Simulation summary

## trigonal BiGe2O6 (P-31m), (11-22)-oriented surface
r²SCAN+rVV10 results
work function: 6.49 eV